At the MACE-MPA-0 (machine-learned potential) level, Co2HfSi2 [#139] ([100]–[001] shear strain: +2.4%) (remark: without LO-TO splitting) shows a maximum zone-center phonon frequency (no LO-TO splitting) of 484 1/cm.
According to DFT (PBEsol), Y6As2PSb3 [#12] (remark: without LO-TO splitting) has a maximum zone-center phonon frequency (no LO-TO splitting) of 257 1/cm.
According to DFT (PBEsol), AlBiO4 [#152] (remark: without LO-TO splitting) has a maximum zone-center phonon frequency (no LO-TO splitting) of 825 1/cm.
At the rVV10 level, CrGa2Te4 [#164] (remark: without LO-TO splitting) shows a maximum zone-center phonon frequency (no LO-TO splitting) of 208 1/cm.